With DFT (LDA), we obtain for polar o-Hf<sub>0.5</sub>Zr<sub>0.5</sub>O<sub>2</sub> with 18.8% of the cations replaced by Ge (zero pressure, one Hf<sub>13</sub>Zr<sub>13</sub>Ge<sub>6</sub>O<sub>64</sub> SQS) an average low-frequency dielectric constant at constant strain of 26.7, a static dielectric tensor component ε<sub>11</sub> at fixed strain, with 1 along the long axis a of 19.7, a b-axis static k value at fixed strain of 30.1 and a clamped static relative permittivity along the polar axis c of 30.4.